Within PET-OMAD-S (machine-learned potential), Al2 La1 Mg1 Pt4 (R-3m, No. 166) is found to have a heat of formation of -0.97 eV atom⁻¹.
Mn2 Pd3 (I4/mmm, No. 139) was studied in PBEsol (remark: not the ground state), where its heat of formation equals -0.10 eV atom⁻¹.
Ni2 S3 Se1 (P-3m1, No. 164) was studied in SevenNet-0 (machine-learned potential) (remark: doubtful: it includes the strain energy of another functional's geometry), where its heat of formation equals -0.20 eV atom⁻¹.
Br4 Cs1 In1 K2 (I4/mmm, No. 139) was studied in PBEsol, where its heat of formation equals -1.55 eV atom⁻¹.
Within SCAN+rVV10, Al2 S1 Si1 (I-42d, No. 122) (remark: doubtful: it includes the strain energy of another functional's geometry) is found to have a heat of formation of -0.47 eV atom⁻¹.
As4 Be2 Ge1 Si1 (I-4, No. 82) was studied in r2SCAN, where its heat of formation equals -0.27 eV atom⁻¹.
Within MACE-MPA-0+D3(BJ) (machine-learned potential), In1 Sb5 Se4 Te5 (Cm, No. 8) is found to have a heat of formation of -0.23 eV atom⁻¹.
Within PET-OMAD-S+D3(BJ) (machine-learned potential), Br1 I1 Mg2 Se1 (C2/m, No. 12) is found to have a heat of formation of -1.47 eV atom⁻¹.
Within LDA, Sn1 Ti1 Zr1 (P-62m, No. 189) (remark: doubtful: it includes the strain energy of another functional's geometry) is found to have a heat of formation of -0.50 eV atom⁻¹.
Within HSE06, Al5 Ni1 Y1 (P4/mmm, No. 123) is found to have a heat of formation of -0.51 eV atom⁻¹.
Within MS0, Ca2 Pb2 S1 Te3 (I4/mmm, No. 139) is found to have a heat of formation of -1.11 eV atom⁻¹.
Within optPBE-vdW, Be3 S2 Te2 Zn1 (Cmm2, No. 35) is found to have a heat of formation of -0.68 eV atom⁻¹.
TaRh2Al (P4/mmm) was studied in PET-OMAD-S (machine-learned potential), where its heat of formation equals -0.81 eV atom⁻¹.
thulium trihydride (P6<sub>3</sub>/mmc, No. 194) was studied in OFR2 (remark: doubtful: it includes the strain energy of another functional's geometry), where its heat of formation equals -0.56 eV atom⁻¹.
Ga2 Mn5 Zn1 (I4/mmm, No. 139) was studied in r2SCAN (remark: doubtful), where its heat of formation equals -0.09 eV atom⁻¹.
Within PET-OMat-S (machine-learned potential), Hf2 Pd1 Sb1 Ti4 (Pm, No. 6) is found to have a heat of formation of -0.32 eV atom⁻¹.